First-principles data

We ran r²SCAN+rVV10 on the reaction Hf(NMe2)4 → C8H23HfN4* + H* (by C-H scission; Hf(NMe2)4 = tetrakis(dimethylamido)hafnium) on CoSi2(111) (bare, Si-Co-Si termination) (in-plane cell area 1.10 nm²) and found that its ΔZPE‡ relative to the separated reactants is 0.08 eV.
When the reaction Hf(NEtMe)4 → C12H31HfN4* + H* (by C-H scission; Hf(NEtMe)4 = tetrakis(ethylmethylamido)hafnium) on bare (100) face of copper (in-plane cell area 1.01 nm²) is calculated with r²SCAN+rVV10 (remark: crowded by its periodic images), the ΔZPE‡ relative to the separated reactants is -0.16 eV.